Simulation summary

crystal & symmetry & system & functional & remark & E$_{surf}$ [J/m2] \\
\hline
sinoite (Si$_{2}$N$_{2}$O) & - & (010) face, slab thickness = 8.3 Å & vdW-DF-cx & doubtful: it includes the strain energy of another functional's geometry & 2.36 \\
MgZnO2 & P3m1 & (11-20) surface, 4.9 Å film & MACE-MPA-0+D3(BJ) (machine-learned potential) & - & 1.49 \\